{"formula": "orthorhombic InMoO4", "sg": "Cmmm", "xc": "r2SCAN+U", "single-crystal elastic constant C44 [GPa]": 66.6, "single-crystal elastic constant C55 [GPa]": 125, "single-crystal elastic constant C66 [GPa]": 36.0}
{"formula": "monoclinic SiO2", "sg": "P2_1/c", "xc": "DFT-r2SCAN", "single-crystal elastic constant C46 [GPa]": 9.0}
{"formula": "tetragonal Ca3AuSn2", "sg": "P4/mmm", "xc": "DFT-r2SCAN", "single-crystal elastic constant C11 [GPa]": 76.6, "single-crystal elastic constant C12 [GPa]": 25.3, "single-crystal elastic constant C13 [GPa]": 34.0, "single-crystal elastic constant C33 [GPa]": 86.6, "single-crystal elastic constant C44 [GPa]": 29.5, "single-crystal elastic constant C66 [GPa]": 22.0}
{"formula": "triclinic C8H11NO7", "sg": "P-1", "xc": "r2SCAN+rVV10", "single-crystal elastic constant C45 [GPa]": 1.0, "single-crystal elastic constant C46 [GPa]": -0.2, "single-crystal elastic constant C56 [GPa]": 0.6}
{"formula": "PtSeS", "sg": "R-3m", "xc": "r2SCAN+rVV10", "single-crystal elastic constant C11 [GPa]": 164, "single-crystal elastic constant C12 [GPa]": 56.1, "single-crystal elastic constant C13 [GPa]": 22.4, "single-crystal elastic constant C33 [GPa]": 27.3, "single-crystal elastic constant C44 [GPa]": 10.3, "single-crystal elastic constant C14 [GPa]": 2.5}
{"formula": "triclinic Al2P4S13", "sg": "P-1", "xc": "r2SCAN+rVV10", "single-crystal elastic constant C24 [GPa]": -10.1, "single-crystal elastic constant C25 [GPa]": 0.0, "single-crystal elastic constant C26 [GPa]": 9.1, "single-crystal elastic constant C34 [GPa]": -1.4, "single-crystal elastic constant C35 [GPa]": 9.3, "single-crystal elastic constant C36 [GPa]": -5.2}
{"formula": "triclinic C28H28CuN2O8", "sg": "P-1", "xc": "r2SCAN+rVV10", "single-crystal elastic constant C11 [GPa]": 14.2, "single-crystal elastic constant C12 [GPa]": 6.8, "single-crystal elastic constant C13 [GPa]": 8.6, "single-crystal elastic constant C22 [GPa]": 31.2, "single-crystal elastic constant C23 [GPa]": 7.2, "single-crystal elastic constant C33 [GPa]": 25.9}
{"formula": "monoclinic CaFeIrC2", "sg": "Cm", "xc": "DFT-r2SCAN", "single-crystal elastic constant C46 [GPa]": -40.6}
{"formula": "Mn3Fe2", "sg": "R-3m", "xc": "DFT-r2SCAN", "single-crystal elastic constant C11 [GPa]": 216, "single-crystal elastic constant C12 [GPa]": 72.6, "single-crystal elastic constant C13 [GPa]": 18.7, "single-crystal elastic constant C33 [GPa]": 250, "single-crystal elastic constant C44 [GPa]": 53.6, "single-crystal elastic constant C14 [GPa]": -43.8}
{"formula": "rhombohedral Mg4ZnGa2", "sg": "R-3m", "xc": "DFT-r2SCAN", "single-crystal elastic constant C11 [GPa]": 82.1, "single-crystal elastic constant C12 [GPa]": 43.8, "single-crystal elastic constant C13 [GPa]": 25.9, "single-crystal elastic constant C33 [GPa]": 90.9, "single-crystal elastic constant C44 [GPa]": 19.2, "single-crystal elastic constant C14 [GPa]": -14.6}
{"formula": "monoclinic CaP2S6", "sg": "C2/c", "xc": "DFT-r2SCAN", "single-crystal elastic constant C44 [GPa]": 11.1, "single-crystal elastic constant C55 [GPa]": 4.9, "single-crystal elastic constant C66 [GPa]": 10.4, "single-crystal elastic constant C15 [GPa]": 2.7, "single-crystal elastic constant C25 [GPa]": 0.0, "single-crystal elastic constant C35 [GPa]": 0.9}
{"formula": "orthorhombic TiTe5", "sg": "Cmcm", "xc": "r2SCAN+rVV10", "single-crystal elastic constant C44 [GPa]": 1.4, "single-crystal elastic constant C55 [GPa]": 37.6, "single-crystal elastic constant C66 [GPa]": 6.5}